Simulation summary

LAK on r²SCAN geometries predicts that an In atom (neighbours O at 2.15, 2.16, 2.18, 2.23, 2.24 and 2.38 Å; nearest metal Ga at 3.04 Å; 5.19 Å from the defect) at an O vacancy (charge +1; the missing O was bonded to 1 In, 1 Ga and 1 Zn; nearest metals In at 1.9 Å, Zn at 2.2 Å, Ga at 2.8 Å, Zn at 3.1 Å and Zn at 3.3 Å) in amorphous indium gallium zinc oxide with an atomic ratio of In:Ga:Zn = 1:1:4 (remark: a learned potential made the glass; it may ionize in a larger cell; this form is never the stable one in HSE06) has a net s spin on the atom (in its PAW sphere) of 0.004 electrons, a net p spin on the atom (in its PAW sphere) of 0.001 electrons and a net d spin on the atom (in its PAW sphere) of 0.000 electrons.